Computed values

With PET-OMat-S+D3(BJ) (machine-learned potential), we obtain for a free-standing 2D crystal of Pt3SeS5 in Cm (1 layer) a cleavage energy of 0.61 J/m². Calculations on Cd substituting for Hf in monoclinic HfO2 in P21/c (25% Cd) with hybrid DFT (HSE06) yield a calculated largest energy gap near the Fermi level of 3.550 eV, a calculated HOMO-LUMO energy gap ΔE_HL of 0.000 eV, a total spin magnetic moment of the cell of 2 μ_B and a largest single-site spin moment (m_max) of 0.572 μ_B. Experiment gives undoped HfO2 (monoclinic, P21/c) a band gap of 6.0 eV (approximate). With GAM, we obtain for Bi3SbAs4Se4 in Cm (remark: doubtful: it includes the strain energy of another functional's geometry) a ΔH_f of 0.00 eV per atom. With vdW-DF-cx, we obtain for Sc2IrRhPt2Zn2 in P-4m2 a DOS within ~0.4 eV of E_F of 0.399 states/eV per atom. Calculations on the (101) surface of Ir4Rh3 in I4/mmm (8.0 Å film) with vdW-DF2 (remark: doubtful: it includes the strain energy of another functional's geometry) yield a surface energy per unit area of 1.98 J/m². Calculations on the (010) surface of In2GaP2Sb in Imm2 (12.5 Å film) with DFT-PBEsol yield a calculated bandgap of 0.72 eV. Calculations on monoclinic lutetium oxide with HISS yield a calculated minimum direct band gap of 6.562 eV. When Lu2O3 (cubic, Ia-3) is measured, the band gap is 5.8 eV. With DFT (r2SCAN), we obtain for V substituting for Mg in antifluorite Mg2Ge in Fm-3m (1 in 32) a unit-cell edge length a of 6.353 Å, an average distance from the dopant site to its 4 nearest neighbors of 2.683 Å and an atomic volume change ΔΩ/Ω_0 of -0.616 %. Calculations on CsK2Cr3Te6 in C2/m with B3LYP yield a magnetic moment per atom of 0.75 μB per atom. With TM, we obtain for neutral Mo(Ru) in Mo3Ru in Pm-3n (32-atom cell, Ru-rich) (remark: doubtful: it includes the strain energy of another functional's geometry) an E_form of 0.00 eV. With DFT-PBEsol, we obtain for Ni substituting for Co in Ca3ScCoO6 in R-3c (1 in 4) a calculated largest energy gap near the Fermi level of 0.787 eV and a calculated HOMO-LUMO energy gap ΔE_HL of 0.000 eV. Calculations on the (100) surface of AcHO2 in P21/m (13.0 Å film) with TASK yield a VBM depth below vacuum of 4.31 eV. Calculations on Si substituting for Al in Pt2CuAl in P4/mmm (25% Si) with hybrid DFT (HSE06) yield a DOS within ~0.4 eV of E_F of 0.176 states/eV per atom. With r²SCAN+rVV10, we obtain for the (110) surface of VNi in P4/nmm (10.4 Å film) a DOS within ~0.2 eV of E_F of 0.954 states/eV per atom. With hybrid DFT (HSE06), we obtain for the (11-20) surface of La2FeCoO6 in R-3 (8.2 Å film) an electron affinity χ of 3.73 eV. With r²SCAN+rVV10, we obtain for Ca2PbBr6 in P-31m a hole effective mass (harmonic mean over directions) of 0.701 m_0. Calculations on Hf(Ti) in TiBi4 in C2/c (1 in 6) with hybrid DFT (HSE06) yield a DOS within ~0.4 eV of E_F of 0.502 states/eV per atom. Calculations on Cd(Pd) in PdNi2Sn in P4/mmm (1 in 8) with DFT (r2SCAN) (remark: doubtful: the average over energy may be far from the value at the Fermi level itself, and can even change the other way) yield a DOS within ~0.4 eV of E_F of 0.478 states/eV per atom. Calculations on the (001) surface of HfVO4 in P21/c (4.9 Å film) with DFT-PBEsol yield a DOS within ~0.2 eV of E_F of 0.215 states/eV per atom, a spin polarisation near the Fermi level of 62.28 % and a largest single-site spin moment (m_max) of 0.636 μ_B. Calculations on the (010) surface of Cs2CaClI3 in Immm (12.1 Å film) with HSEsol yield a calculated minimum direct band gap of 4.767 eV. With hybrid DFT (HSE06), we obtain for Ta2N in P-31m a calculated bandgap of 0.00 eV. When Ta2N (hexagonal, P63/mmc) is measured, the band gap is 0 eV (metallic, no gap). Calculations on a slab cut parallel to the (10-10) plane of Na3Sr3Sb2Bi (about 14 Å thick (on the ordered crystal's own axes)) with HISS yield a calculated bandgap of 1.01 eV. Calculations on the (110) surface of Fe2Co2Ni in I4mm (5.2 Å film) with DFT (r2SCAN) yield a work function Φ of 4.46 eV. Calculations on Hf(Zr) in Tl2PbZrSe4 in C2/c (1 in 4) with vdW-DF3-opt2 (remark: doubtful: it includes the strain energy of another functional's geometry) yield a substitution energy E_sub of 0.05 eV. Calculations on Cd substituting for Ga (site 4 of 6) in Ga2PSb in P1 (1 in 12) with DFT-PBEsol yield a substitution energy E_sub of 0.85 eV. With DFT (r2SCAN), we obtain for WMo6 in I4/mmm a unit-cell edge length a of 3.152 Å and a unit cell dimension c of 22.08 Å. With SOGGA, we obtain for InPd2SbBi in C2/m a ΔH_f of -0.36 eV per atom. With DFT (LDA), we obtain for Co(Ru) in RuIr2Cu2Al4 in C2 (1 in 4) (remark: doubtful: it includes the strain energy of another functional's geometry) a substitution energy E_sub of -0.63 eV. Calculations on TaVWSi6 in Fmm2 with DFT-PBEsol yield a ΔH_f of -0.49 eV per atom. Calculations on CuAsO2 in C2 with PBEsol+D3(BJ) yield a calculated bandgap of 1.81 eV. With DFT (r2SCAN), we obtain for neutral Sc(Y) in YSc2Cu in Cmcm (32-atom cell) a DOS within ~0.4 eV of E_F of 0.999 states/eV per atom. With PET-OMAD-S (machine-learned potential), we obtain for neutral V(Ba) (6-fold site) in Ba4MgAg2 in P63/mmc (42-atom cell, from the pure elements) an E_form of 0.07 eV.